DFT-r2SCAN predicts that silver tin diselenide (R-3m) has a bulk modulus of 67 GPa.